Simulation summary

With LAK on r2SCAN geometries, we obtain for an O atom (neighbours Ga at 1.87 Å (which has 4 O), Zn at 1.95 Å (4 O), Zn at 1.95 Å (3 O), Zn at 2.22 Å (5 O); 3.2 Å from the defect) at an O vacancy (charge +1; the missing O was bonded to 1 In and 2 Zn; nearest metals Zn at 1.9 Å, Zn at 2.0 Å, In at 2.7 Å, Ga at 3.6 Å and Zn at 3.6 Å) in melt-quenched amorphous InGaZnO4 (quench rate 270 K/ps) (remark: a learned potential made the glass; this form is never the stable one in HSE06) a N_s↑ − N_s↓ in the atom's PAW sphere of 0.004 electrons and a p spin population ρ_p inside the atom's PAW sphere of 0.028 electrons.
Calculations on a Zn atom (neighbours O at 1.92, 1.96 and 1.96 Å; nearest metal Zn at 3.02 Å; 1.78 Å from the defect) at an O vacancy (charge +1; the missing O was bonded to 1 Ga and 3 Zn; nearest metals Zn at 1.8 Å, Ga at 1.8 Å, Zn at 2.4 Å, Zn at 2.7 Å and Zn at 3.3 Å) in a-In–Ga–Zn–O with cation ratio In:Ga:Zn = 1:3:6 with LAK on r2SCAN geometries (remark: a learned potential made the glass; this form is never the stable one in HSE06) yield a N_s↑ − N_s↓ in the atom's PAW sphere of 0.017 electrons, a p spin population ρ_p inside the atom's PAW sphere of 0.028 electrons and a spin-up minus spin-down d occupation in the atom's PAW sphere of 0.014 electrons.
Calculations on a Zn atom (neighbours O at 1.89, 1.98, 1.99 and 2.14 Å; H at 1.71 Å; nearest metal Zn at 2.77 Å; 1.71 Å from the defect) at interstitial H (charge 0; as H on metal; nearest metals Zn at 1.7 Å, Zn at 1.7 Å, Zn at 2.4 Å, Ga at 3.0 Å and Ga at 3.3 Å) in Ga-Zn-O in the amorphous phase (Ga:Zn at. ratio 1:5) with LAK on r2SCAN geometries (remark: a learned potential made the glass; this form is never the stable one in HSE06) yield a N_s↑ − N_s↓ in the atom's PAW sphere of -0.011 electrons, a p spin population ρ_p inside the atom's PAW sphere of -0.012 electrons and a spin-up minus spin-down d occupation in the atom's PAW sphere of 0.108 electrons.
With HSE06 on r2SCAN geometries, we obtain for a Ga atom (neighbours O at 1.85, 1.88 and 1.89 Å; H at 2.06 Å; nearest metal Ga at 2.71 Å; 1.79 Å from the defect) with the most spin in its sphere at an O vacancy holding one H (charge 0; as H on metal; the missing O was bonded to 3 Ga; nearest metals Ga at 1.6 Å, Ga at 1.8 Å, Ga at 2.0 Å, Ga at 3.2 Å and Ga at 3.4 Å) in amorphous Ga2O3 (remark: a learned potential made the glass; this form is never the stable one in HSE06) a N_s↑ − N_s↓ in the atom's PAW sphere of 0.066 electrons, a p spin population ρ_p inside the atom's PAW sphere of 0.064 electrons and a spin-up minus spin-down d occupation in the atom's PAW sphere of 0.012 electrons.
Calculations on a Zn atom (neighbours O at 1.89, 1.95 and 1.99 Å; nearest metal Zn at 2.58 Å; 1.8 Å from the defect) with the most spin in its sphere at an O vacancy (charge +1; the missing O was bonded to 3 In and 2 Zn; nearest metals Zn at 1.8 Å, In at 2.2 Å, In at 2.4 Å, Zn at 2.5 Å and In at 2.7 Å) in In-Zn-O in the amorphous phase (In:Zn at. ratio 1:2) with LAK on r2SCAN geometries (remark: a learned potential made the glass; it may ionize in a larger cell; this form is never the stable one in HSE06) yield a N_s↑ − N_s↓ in the atom's PAW sphere of 0.050 electrons, a p spin population ρ_p inside the atom's PAW sphere of 0.053 electrons and a spin-up minus spin-down d occupation in the atom's PAW sphere of -0.001 electrons.
Calculations on an O atom (neighbours Ga at 1.85 Å (which has 4 O), Ga at 2.16 Å (5 O), In at 2.18 Å (4 O), Ga at 2.33 Å (6 O); 2.43 Å from the defect) at an O vacancy holding one H (charge 0; as H on metal; the missing O was bonded to 3 Ga; nearest metals Ga at 1.8 Å, Ga at 2.1 Å, Ga at 2.3 Å, Ga at 3.2 Å and Ga at 3.3 Å) in In-Ga-O in the amorphous phase (In:Ga at. ratio 1:5) with LAK on r2SCAN geometries (remark: a learned potential made the glass; it may ionize in a larger cell; this form is never the stable one in HSE06) yield a N_s↑ − N_s↓ in the atom's PAW sphere of 0.008 electrons and a p spin population ρ_p inside the atom's PAW sphere of 0.074 electrons.
Calculations on an In atom (neighbours O at 2.02, 2.09 and 2.16 Å; nearest metal In at 3.21 Å; 1.88 Å from the defect) with the most spin in its sphere at an O vacancy (charge +1; the missing O was bonded to 3 In; nearest metals In at 1.9 Å, In at 2.1 Å, In at 2.3 Å, In at 3.4 Å and In at 3.4 Å) in In-Ga-O in the amorphous phase (In:Ga at. ratio 2:1) with HSE06 on r2SCAN geometries (remark: a learned potential made the glass; this form is never the stable one in HSE06) yield a N_s↑ − N_s↓ in the atom's PAW sphere of 0.111 electrons, a p spin population ρ_p inside the atom's PAW sphere of 0.076 electrons and a spin-up minus spin-down d occupation in the atom's PAW sphere of 0.007 electrons.
With r²SCAN, we obtain for an In atom (neighbours O at 2.07, 2.09, 2.11, 2.17 and 2.17 Å; nearest metal Zn at 3.08 Å; 2.55 Å from the defect) at interstitial H (charge 0; as H on metal; nearest metals Zn at 1.7 Å, Zn at 2.0 Å, Zn at 2.5 Å, In at 2.6 Å and Zn at 3.0 Å) in a-In–Ga–Zn–O with cation ratio In:Ga:Zn = 5:1:6 (remark: a learned potential made the glass; the structure isn't a minimum in HSE06; this form is never the stable one in HSE06) a N_s↑ − N_s↓ in the atom's PAW sphere of -0.002 electrons, a p spin population ρ_p inside the atom's PAW sphere of -0.002 electrons and a spin-up minus spin-down d occupation in the atom's PAW sphere of 0.001 electrons.
With HSE06 on r2SCAN geometries, we obtain for an O atom (neighbours Ga at 1.81 Å (which has 3 O), Zn at 1.97 Å (4 O), In at 2.10 Å (6 O); 3.04 Å from the defect) at an O vacancy (charge +1; the missing O was bonded to 1 In, 1 Ga and 1 Zn; nearest metals Ga at 1.8 Å, Zn at 1.9 Å, In at 2.4 Å, Zn at 3.3 Å and Zn at 3.4 Å) in a-In–Ga–Zn–O with cation ratio In:Ga:Zn = 2:1:2 (remark: a learned potential made the glass; this form is never the stable one in HSE06) a N_s↑ − N_s↓ in the atom's PAW sphere of 0.004 electrons and a p spin population ρ_p inside the atom's PAW sphere of 0.047 electrons.
With LAK on r2SCAN geometries, we obtain for an H atom (neighbours Ga at 1.55 Å (which has 3 O), Ga at 2.18 Å (3 O); nearest O at 2.46 and 2.74 Å) at an O vacancy holding one H (charge 0; as H on metal; the missing O was bonded to 3 Ga; nearest metals Ga at 1.7 Å, Ga at 1.8 Å, Ga at 2.0 Å, Ga at 3.2 Å and Ga at 3.5 Å) in amorphous Ga-Zn oxide (Ga:Zn = 5:1) (remark: a learned potential made the glass; this form is never the stable one in HSE06) a N_s↑ − N_s↓ in the atom's PAW sphere of 0.028 electrons.
With HSE06 on r2SCAN geometries, we obtain for a Zn atom (neighbours O at 1.97, 2.00, 2.01 and 2.05 Å; H at 1.78 Å; nearest metal Zn at 2.62 Å; 1.78 Å from the defect) at interstitial H (charge 0; as H on metal; nearest metals Zn at 1.8 Å, Zn at 1.8 Å, Zn at 2.0 Å, Zn at 2.6 Å and Ga at 2.8 Å) in amorphous Ga-Zn oxide (Ga:Zn = 1:2) (remark: a learned potential made the glass; the structure isn't a minimum in HSE06; this form is never the stable one in HSE06) a N_s↑ − N_s↓ in the atom's PAW sphere of -0.013 electrons, a p spin population ρ_p inside the atom's PAW sphere of 0.000 electrons and a spin-up minus spin-down d occupation in the atom's PAW sphere of 0.063 electrons.
Calculations on a Ga atom (neighbours O at 1.79, 1.86, 1.93 and 1.96 Å; nearest metal Ga at 3.11 Å; 3.97 Å from the defect) at an O vacancy holding one H (charge 0; as H on metal; the missing O was bonded to 2 Ga and 2 Zn; nearest metals Zn at 1.7 Å, Ga at 2.1 Å, Zn at 2.4 Å, Ga at 2.5 Å and Ga at 3.5 Å) in amorphous Ga-Zn oxide (Ga:Zn = 2:1) with LAK on r2SCAN geometries (remark: a learned potential made the glass; this form is never the stable one in HSE06) yield a N_s↑ − N_s↓ in the atom's PAW sphere of 0.005 electrons, a p spin population ρ_p inside the atom's PAW sphere of 0.004 electrons and a spin-up minus spin-down d occupation in the atom's PAW sphere of 0.001 electrons.
With r²SCAN, we obtain for an In atom (neighbours O at 2.13, 2.13, 2.17, 2.23, 2.30 and 2.51 Å; nearest metal In at 3.16 Å; 5.2 Å from the defect) at an O vacancy (charge +1; the missing O was bonded to 4 In; nearest metals In at 2.0 Å, In at 2.4 Å, In at 2.6 Å, In at 2.6 Å and Zn at 3.3 Å) in a-In–Ga–Zn–O with cation ratio In:Ga:Zn = 5:1:3 (remark: a learned potential made the glass; it may ionize in a larger cell) a N_s↑ − N_s↓ in the atom's PAW sphere of 0.004 electrons, a p spin population ρ_p inside the atom's PAW sphere of 0.001 electrons and a spin-up minus spin-down d occupation in the atom's PAW sphere of 0.000 electrons.
Calculations on a Zn atom (neighbours O at 1.88, 1.94 and 1.95 Å; nearest metal Zn at 2.82 Å; 2.14 Å from the defect) at an O vacancy (charge +1; the missing O was bonded to 4 Zn; nearest metals Zn at 1.9 Å, Zn at 1.9 Å, Zn at 2.1 Å, Zn at 2.8 Å and Ga at 3.3 Å) in Ga-Zn-O in the amorphous phase (Ga:Zn at. ratio 1:1) with r²SCAN (remark: a learned potential made the glass; this form is never the stable one in HSE06) yield a N_s↑ − N_s↓ in the atom's PAW sphere of 0.004 electrons, a p spin population ρ_p inside the atom's PAW sphere of 0.005 electrons and a spin-up minus spin-down d occupation in the atom's PAW sphere of 0.010 electrons.
With HSE06 on r2SCAN geometries, we obtain for a Ga atom (neighbours O at 1.84, 1.91 and 1.96 Å; nearest metal Zn at 2.84 Å; 1.71 Å from the defect) with the most spin in its sphere at an O vacancy (charge +1; the missing O was bonded to 1 In and 2 Ga; nearest metals Ga at 1.7 Å, In at 2.7 Å, Ga at 2.9 Å, Ga at 3.0 Å and Zn at 3.1 Å) in amorphous In-Ga-Zn oxide (In:Ga:Zn = 1:2:1) (remark: a learned potential made the glass; this form is never the stable one in HSE06) a N_s↑ − N_s↓ in the atom's PAW sphere of 0.190 electrons, a p spin population ρ_p inside the atom's PAW sphere of 0.134 electrons and a spin-up minus spin-down d occupation in the atom's PAW sphere of 0.001 electrons.
With HSE06 on r2SCAN geometries, we obtain for an O atom (neighbours Ga at 1.93 Å (which has 4 O), Ga at 1.98 Å (5 O), In at 2.26 Å (5 O), In at 2.39 Å (4 O); 4.22 Å from the defect) at an O vacancy holding one H (charge 0; as H on metal; the missing O was bonded to 2 In and 1 Ga; nearest metals Ga at 1.8 Å, In at 2.3 Å, In at 2.6 Å, In at 3.7 Å and In at 3.7 Å) in In-Ga-O in the amorphous phase (In:Ga at. ratio 1:1) (remark: a learned potential made the glass; it may ionize in a larger cell; this form is never the stable one in HSE06) a N_s↑ − N_s↓ in the atom's PAW sphere of 0.012 electrons and a p spin population ρ_p inside the atom's PAW sphere of 0.047 electrons.